Computed values

When ordered HgSn0.5Si0.5As2 in I-42m is calculated with r2SCAN, the lowest optical phonon at the zone centre (negative if imaginary) is 15.98 cm⁻¹. We ran vdW-DF3-opt1 on BaMgAsBr in P4/nmm (+2% biaxial strain in the (110) plane) and found that its energy relative to the unstrained cell is 4.756 meV/atom and its mean in-plane stress, positive in tension is 1.367 GPa. We ran rVV10 on GeSc2Te4 in R3m (remark: without LO-TO splitting) and found that its top optical phonon is 234 cm-1. We ran HSE06 on NbMoAs2 in Imm2 and found that its density of states within about 0.2 eV of the Fermi level is 0.299 states/eV per atom and its mean Fermi velocity is 5.644 10⁵ m/s. We ran PBEsol on Ba3OSe2 in P-3m1 and found that its elastic constant C13 is 33.51 GPa, its elastic constant C33 is 75.13 GPa, its elastic constant C44 is 33.18 GPa, its Poisson's ratio (Hill average) is 0.321, its longitudinal speed of sound in a polycrystal is 3.637 km/s and its transverse speed of sound in a polycrystal is 1.866 km/s. We ran PBEsol on VMoIr6 in Fm-3m and found that its bulk modulus is 364 GPa. When GeAs2Te4 in R-3m (+2.4% biaxial strain in the (0001) plane) is calculated with r²SCAN+rVV10+SOC (remark: doubtful), the energy relative to the unstrained cell is 9.049 meV/atom. When Ga2Al2N3Sb in P3m1 (at 5 GPa) is calculated with LDA, the density of states within about 0.2 eV of the Fermi level is 0.154 states/eV per atom. We ran revM11 on In2AlN3 in P3m1 (-1% uniaxial strain along [0001]) and found that its calculated smallest direct gap is 6.848 eV. When Au2In in Fd-3m is calculated with MACE-MPA-0 (machine-learned potential), the lowest optical phonon at the zone centre (negative if imaginary) is -39.24 cm⁻¹. When ordered Cd0.5Zn0.5S0.25Se0.75 in R3m is calculated with MACE-MPA-0 (machine-learned potential), the elastic constant C44 is 13.91 GPa, the Poisson's ratio (Hill average) is 0.337, the longitudinal speed of sound in a polycrystal is 3.765 km/s, the transverse speed of sound in a polycrystal is 1.868 km/s and the elastic Debye temperature is 211.0 K. When La6P4TeSe in C2/m is calculated with PET-OMat-S (machine-learned potential), the shear modulus (Hill average) is 37.28 GPa, the Young's modulus (Hill average) is 94.36 GPa, the highest zone-centre vibration of the computed cell is 251.9 cm⁻¹, the energy of mixing from La3P2Te and La3P2Se in the Immm structure is 1.836 meV/atom, the Poisson's ratio (Hill average) is 0.266 and the longitudinal speed of sound in a polycrystal is 4.567 km/s. When CaYIr4 in F-43m is calculated with HSE06, the calculated band gap is 0.00 eV. When Ag3Cu5 in Cmmm is calculated with PET-MAD-S 1.6 (machine-learned potential), the elastic Debye temperature is 290.1 K. We ran PBEsol on Ba3InO in Pm-3m and found that its volume is 31.8 Å³/atom. We ran LDA on ordered Sn0.5Ge0.5 in P-6m2 and found that its volume is 27.2 Å³/atom.